Computed values

* monoclinic CsSnFBr2 in P21/m, (010)-oriented surface, 6.6 Å film: optB88-vdW (remark: doubtful: the cells may differ in a second way, such as a distortion that only some of them made, so their differences needn't come from the stated change) ionisation energy 5.66 eV
* CuNiIrS4 in Imma, neutral Ni-on-Ir antisite, 28-atom cell: HSE06 density of electronic states g(E) within roughly 0.4 eV on either side of the Fermi level 0.248 states/eV per atom
* Cu3AgCd2Sn2Se8 in C2: PET-OMat-S (machine-learned potential) VRH shear modulus G 17.58 GPa, VRH Young's modulus 47.22 GPa, highest zone-center phonon frequency of the computed cell 217.8 cm^-1, E_mix (ref. Cu2CdSnSe4 and Ag2CdSnSe4, both I-42m) 3.224 meV/atom, isotropic Poisson ratio (VRH) 0.343, isotropic aggregate VP 3.653 km s⁻¹
* tetragonal Fe3RhCo2 in P4/mmm, neutral Rh-site vacancy (V_{Rh}), 24-atom cell, from the pure elements: r²SCAN energy of formation 1.99 eV
* tetragonal MnCoGa in I4mm, (100)-oriented surface, 4.4 Å film: MACE-MPA-0 (machine-learned potential) γ_surf 1.93 J m-2
* monoclinic Al2Te3 in Cc, (010)-oriented surface, 19.0 Å film: rev-vdW-DF2 electron affinity (EA) 4.14 eV
* hexagonal Ca3Ag3As2Sb in P-62m: vdW-DF2 (remark: doubtful: it includes the strain energy of another functional's geometry) E_form -0.70 eV per atom
* tetragonal CuZn2Al in I4/mmm, (100)-oriented surface, 3.8 Å film: r2SCAN+D4 density of electronic states g(E) within roughly 0.2 eV on either side of the Fermi level 0.489 states/eV per atom
* Ni2FeTaO6 in R3, S substituting for O (site 1 of 2), 1 in 24: revPBE0 calculated largest spacing between adjacent energy levels near the Fermi level 3.365 eV, calculated highest occupied to lowest unoccupied eigenvalue gap 3.365 eV, net spin magnetic moment per cell 20 μB, maximum spin magnetic moment on a single atom 4.120 μB
* orthorhombic ordered Si0.5Ge0.25Sn0.25 in Ama2: r²SCAN lattice constant a 4.048 Å, lattice parameter b 11.61 Å, c 8.234 Å
* Y2IrRh3Ge4 in C222, Pb substituting for Ge (next to 1 Ge and 4 Rh), 1 in 12: rev-vdW-DF2 (remark: doubtful: it includes the strain energy of another functional's geometry) substitution energy E_sub 2.32 eV
* chalcopyrite ZnSnP2 in I-42d, S substituting for P, 1 in 16: r²SCAN lattice constant a 5.666 Å, c 11.35 Å, ⟨d⟩ from the doped site to its 4 NNs 2.524 Å, change in cell volume per atom 0.747 %
* NbNiAs in Pnma, (100) surface, 6.2 Å film: TM work function Φ 4.80 eV
* rhombohedral Mg3Bi2 in R-3c, (0001)-oriented surface, 17.2 Å film: PBEsol calculated band gap 0.25 eV [lab value: Mg3Bi2 (amorphous): optical gap = 0.26 eV (film, 85 K, as deposited, unannealed, optical absorption)]
* CaLa2RhS2O4 in P-1: PBEsol net spin moment 0.07 μB per atom
* wolframite-type ScTaO4: AM05 calculated largest spacing between adjacent energy levels near the Fermi level 4.097 eV, calculated highest occupied to lowest unoccupied eigenvalue gap 4.097 eV
* monoclinic RhNbO4 in P2/c, (001)-oriented surface, 7.7 Å film: vdW-DF-cx (remark: doubtful: it includes the strain energy of another functional's geometry) γ_surf 1.84 J m-2
* monoclinic Ga5AlAsSb5 in Pm, neutral F interstitial (F_{i}), 24-atom cell: Hartree-Fock (remark: doubtful) net spin magnetic moment per cell 1 μB, maximum spin magnetic moment on a single atom 0.278 μB
* orthorhombic Sc2ZrNiAu2Al3 in Amm2, (010)-oriented surface, 18.7 Å film: r2SCAN+rVV10 γ_surf 1.96 J m-2
* rhombohedral RbHS in R3m: optB86b-vdW calculated direct band gap 3.035 eV
* kagome-staircase Ni3V2O8: r²SCAN E_form -1.97 eV per atom
* tetragonal Co3Ag2Cu2 in I4mm, (100)-oriented surface, 6.6 Å film: BLYP work function Φ 3.88 eV
* tetragonal Ir2CuO6 in P42/mnm, (100)-oriented surface, 4.5 Å film: HISS calculated band gap 0.00 eV
* trigonal ordered Cd0.25Zn0.75Se0.5Te0.5 in P3m1, Hg atom occupying a Cd lattice site (Hg_{Cd}), 1 in 4: HSE06 calculated largest spacing between adjacent energy levels near the Fermi level 0.755 eV, calculated highest occupied to lowest unoccupied eigenvalue gap 0.755 eV
* orthorhombic Hf3Pd2NiGaAl2 in Amm2, (010)-oriented surface, 6.1 Å film: r²SCAN γ_surf 2.15 J m-2
* cubic Ta in Im-3m, Ni on a lattice site (Ni_{Ta}), 1 in 32: mBEEF (remark: doubtful: it includes the strain energy of another functional's geometry) substitution energy E_sub 0.04 eV
* monoclinic NdP5 in P21/m: r²SCAN (remark: doubtful: the result may owe much to the strain of another method's geometry) density of electronic states g(E) within roughly 0.4 eV on either side of the Fermi level 0.283 states/eV per atom
* cubic Mn2FeGe in F-43m, (110)-oriented surface, 6.0 Å film: PBEsol (remark: doubtful) calculated band gap 0.00 eV
* PbSn2Se2Te in P3m1, (11-20) surface, 8.6 Å film: rev-vdW-DF2 ionisation energy 4.74 eV
* Y6CSe3S2 in C2/m, (100) surface, 9.5 Å film: r²SCAN calculated band gap 0.00 eV
* WCr2, (001)-oriented slab, about 13 Å thick: r2SCAN+SOC (remark: doubtful) work function Φ 3.81 eV
* tetragonal FePt2Ga in I4/mmm: HSE06 (remark: doubtful: the cells may be in different spin or electronic states, so their differences needn't come from the stated change) net spin moment 0.86 μB per atom